compound  system  method  remark  result
a-InGaO (In:Ga = 1:1)  Ga atom (bonded to 5 O at 1.92 to 2.01 Å), defect-free quenched configuration #1  r²SCAN  such values missed their lab check; a learned potential made the glass  ⁷¹Ga C_Q 11.4 MHz; η (EFG) 0.61
amorphous Ga-Zn oxide (Ga:Zn = 5:1)  Ga atom (bonded to 4 O at 1.81 to 1.85 Å), defect-free, quenched sample 2  HSE06 on r2SCAN geometries  such values missed their lab check; a learned potential made the glass  ⁷¹Ga C_Q 12.4 MHz
amorphous phase of In-Ga-Zn-O with 1:1:2 cation stoichiometry  Ga atom (bonded to 4 O at 1.81 to 1.89 Å) (the higher in coupling of 2 such), defect-free quenched configuration #2  HSE06 on r2SCAN geometries  such values missed their lab check; a learned potential made the glass  ⁷¹Ga C_Q -12.0 MHz
am-Ga2O3  Ga atom (bonded to 4 O; 3.55 Å from the defect) at an O vacancy holding one H (charge -1; as H on metal; the missing O was bonded to 4 Ga; nearest metals Ga at 1.9 Å, Ga at 2.1 Å, Ga at 2.2 Å, Ga at 2.3 Å and Ga at 3.2 Å)  r²SCAN  such values missed their lab check; a learned potential made the glass; metals trap two of the electrons, and in HSE06 such forms are almost never as stable as charge +1  ⁷¹Ga C_Q -17.9 MHz; η (EFG) 0.64
amorphous InGaZnO4 of low density (4.75 g/cm³)  Ga atom (bonded to 4 O; 2.59 Å from the defect) at interstitial H (charge +1; as a hydroxyl; nearest metals Ga at 2.4 Å, Ga at 2.6 Å, Zn at 2.7 Å, Zn at 2.9 Å and In at 3.2 Å)  LAK on r2SCAN geometries  such values missed their lab check; a learned potential made the glass  ⁷¹Ga C_Q 14.9 MHz
a-InGaO (In:Ga = 2:1)  Ga atom (bonded to 5 O; 2.42 Å from the defect) at interstitial H (charge -1; as a hydroxyl; nearest metals Ga at 2.4 Å, In at 2.6 Å, In at 2.6 Å, Ga at 2.8 Å and In at 2.9 Å)  HSE06 on r2SCAN geometries  such values missed their lab check; a learned potential made the glass; metals trap two of the electrons, and in HSE06 such forms are almost never as stable as charge +1  ⁷¹Ga C_Q -5.9 MHz
amorphous phase of In-Ga-Zn-O with 2:1:1 cation stoichiometry  Ga atom (bonded to 4 O; 2.75 Å from the defect) at interstitial H (charge -1; as a hydroxyl; nearest metals Zn at 2.5 Å, Ga at 2.8 Å, In at 2.8 Å, In at 3.0 Å and In at 3.0 Å)  r²SCAN  such values missed their lab check; a learned potential made the glass; it may ionize in a larger cell; metals trap two of the electrons, and in HSE06 such forms are almost never as stable as charge +1  ⁷¹Ga C_Q -18.7 MHz; η (EFG) 0.53
amorphous phase of In-Ga-Zn-O with 3:1:1 cation stoichiometry  Ga atom (bonded to 4 O; 3.45 Å from the defect) at an O vacancy (charge +2; the missing O was bonded to 2 In and 2 Zn; nearest metals Zn at 2.2 Å, In at 2.4 Å, In at 2.5 Å, Zn at 2.7 Å and Ga at 3.4 Å)  r²SCAN  such values missed their lab check; a learned potential made the glass; the sign means little, as η is near 1  ⁷¹Ga C_Q 22.6 MHz; η (EFG) 1
amorphous phase of In-Ga-Zn-O with 2:1:2 cation stoichiometry  Ga atom (neighbours O at 1.89, 1.90, 1.93 and 1.96 Å; H at 1.74 Å; nearest metal Zn at 2.78 Å; 1.74 Å from the defect) at interstitial H (charge -1; as H on metal; nearest metals Ga at 1.7 Å, Ga at 1.8 Å, In at 2.7 Å, Zn at 3.0 Å and Ga at 3.3 Å)  r²SCAN  such values missed their lab check; a learned potential made the glass; usually not the lowest form at this charge  ⁷¹Ga C_Q 20.5 MHz; η (EFG) 0.57
amorphous phase of In-Ga-Zn-O with 1:3:2 cation stoichiometry  Ga atom (bonded to 4 O; 3.54 Å from the defect) at interstitial H (charge -1; as a hydroxyl; nearest metals Ga at 2.4 Å, Zn at 2.6 Å, In at 3.0 Å, Ga at 3.1 Å and Zn at 3.3 Å)  HSE06 on r2SCAN geometries  such values missed their lab check; a learned potential made the glass; metals trap two of the electrons, and in HSE06 such forms are almost never as stable as charge +1; includes a lasting rearrangement of the glass  ⁷¹Ga C_Q 13.3 MHz
amorphous phase of In-Ga-Zn-O with 1:4:1 cation stoichiometry  Ga atom (bonded to 4 O and 1 H; to 4 O without the defect; 2.19 Å from the defect) at interstitial H (charge -1; as H on metal; nearest metals Ga at 1.6 Å, Ga at 2.2 Å, Ga at 3.2 Å, Ga at 3.3 Å and In at 3.4 Å)  HSE06 on r2SCAN geometries  such values missed their lab check; a learned potential made the glass; usually not the lowest form at this charge; includes a lasting rearrangement of the glass  ⁷¹Ga C_Q -22.2 MHz
amorphous phase of In-Ga-Zn-O with 2:2:1 cation stoichiometry  Ga atom (bonded to 4 O; 3.45 Å from the defect) at interstitial H (charge -1; as a hydroxyl; nearest metals Ga at 2.3 Å, Ga at 2.8 Å, In at 2.9 Å, Zn at 2.9 Å and In at 3.3 Å)  LAK on r2SCAN geometries  such values missed their lab check; a learned potential made the glass; metals trap two of the electrons, and in HSE06 such forms are almost never as stable as charge +1; includes a lasting rearrangement of the glass; the sign means little, as η is near 1  ⁷¹Ga C_Q -17.4 MHz
amorphous phase of In-Ga-Zn-O with 3:2:1 cation stoichiometry  Ga atom (bonded to 6 O at 1.92 to 2.17 Å), defect-free quenched configuration #2  LAK on r2SCAN geometries  such values missed their lab check; a learned potential made the glass  ⁷¹Ga C_Q -6.8 MHz
amorphous In-Ga oxide (In:Ga = 1:5)  Ga atom (bonded to 4 O at 1.79 to 1.91 Å), defect-free, quenched sample 1  LAK on r2SCAN geometries  such values missed their lab check; a learned potential made the glass  ⁷¹Ga C_Q 23.1 MHz
amorphous In-Ga-Zn oxide (In:Ga:Zn = 1:2:1)  Ga atom (bonded to 5 O; to 4 O without the defect; 3.77 Å from the defect) at interstitial H (charge -1; as H on metal; nearest metals Ga at 1.6 Å, Zn at 2.1 Å, Ga at 2.7 Å, Ga at 3.1 Å and Ga at 3.2 Å)  HSE06 on r2SCAN geometries  such values missed their lab check; a learned potential made the glass; usually not the lowest form at this charge; includes a lasting rearrangement of the glass  ⁷¹Ga C_Q 14.6 MHz
amorphous phase of In-Ga-Zn-O with 2:1:3 cation stoichiometry  Ga atom (bonded to 4 O; to 5 O without the defect; 2.38 Å from the defect) at an O vacancy (charge 0; the missing O was bonded to 2 In, 1 Ga and 1 Zn; nearest metals In at 1.9 Å, In at 2.2 Å, Ga at 2.4 Å, Zn at 3.0 Å and Zn at 3.4 Å)  HSE06 on r2SCAN geometries  such values missed their lab check; a learned potential made the glass; includes a lasting rearrangement of the glass  ⁷¹Ga C_Q 24.7 MHz
a-InGaO (In:Ga = 1:2)  Ga atom (bonded to 4 O at 1.81 to 1.89 Å), defect-free quenched configuration #1  r²SCAN  such values missed their lab check; a learned potential made the glass  ⁷¹Ga C_Q -15.6 MHz; η (EFG) 0.29
amorphous phase of In-Ga-Zn-O with 5:1:3 cation stoichiometry  Ga atom (bonded to 5 O; 2.71 Å from the defect) at interstitial H (charge -1; as a hydroxyl; nearest metals In at 2.4 Å, In at 2.6 Å, In at 2.6 Å, Ga at 2.7 Å and In at 3.0 Å)  r²SCAN  such values missed their lab check; a learned potential made the glass; the structure isn't a minimum in HSE06; it may ionize in a larger cell; metals trap two of the electrons, and in HSE06 such forms are almost never as stable as charge +1  ⁷¹Ga C_Q -19.8 MHz; η (EFG) 0.56
amorphous phase of In-Ga-Zn-O with 1:1:4 cation stoichiometry  Ga atom (bonded to 4 O at 1.83 to 1.91 Å), defect-free quenched configuration #2  r²SCAN  such values missed their lab check; a learned potential made the glass  ⁷¹Ga C_Q -9.4 MHz; η (EFG) 0.88